{"compound": "Al2 As4 B1 Ga1", "space_group": "R3m", "method": "PBEsol", "wavenumber of the lowest-lying optical phonon at the Brillouin zone centre (negative if imaginary) [cm-1]": 55.61}
{"compound": "In1 O2 V1", "space_group": "R-3m", "method": "r2SCAN", "remark": "doubtful: the cells may be in different spin or electronic states, so their differences needn't come from the stated change", "wavenumber of the lowest-lying optical phonon at the Brillouin zone centre (negative if imaginary) [cm-1]": 62.20}